DFT results

According to r²SCAN+rVV10//rev-vdW-DF2, RhCl3 on NH-precovered Rh(111) (7.9 NH/nm²) (lateral cell area: 1.01 nm²) (remark: the same calculation in rev-vdW-DF2 missed its lab check on clean surfaces; an adsorbed state may be short-lived; it may split as it lands; the slab's lower magnetic state isn't used) has an adsorption energy penalty vs. the clean surface (positive = weaker binding) of 1.28 eV.
According to optB88-vdW//rev-vdW-DF2, the I adatom on acetylacetonate-covered Ru(0001) (2.5 ligands nm⁻²) (1.59 nm² cell, acac: acetylacetonate) (remark: the same calculation in rev-vdW-DF2 missed its lab check on clean surfaces; the clean surface's cell may differ in width) has an adsorption energy penalty vs. the clean surface (positive = weaker binding) of 0.11 eV.
According to RPBE//rev-vdW-DF2, (CH3)2NNH2 adsorbed on the Ir(111) surface with 3.1 preadsorbed acetylacetonate ligands per nm² (1.61 nm² cell, acac: acetylacetonate) (remark: the same calculation in rev-vdW-DF2 missed its lab check on clean surfaces; the layer has a lower arrangement that the search missed; the search may have missed a lower arrangement of the layer; the clean surface's cell may differ in width; it binds differently on the clean surface) has an adsorption energy penalty vs. the clean surface (positive = weaker binding) of 0.69 eV.
According to RPBE//rev-vdW-DF2, HI adsorbed on Mo(110) precovered with 2.3 acac per nm² (1.75 nm² cell, acac: acetylacetonate) (remark: the same calculation in rev-vdW-DF2 missed its lab check on clean surfaces; an adsorbed state may be short-lived; the layer has a lower arrangement that the search missed; the clean surface's cell may differ in width) has an adsorption energy penalty vs. the clean surface (positive = weaker binding) of 0.67 eV.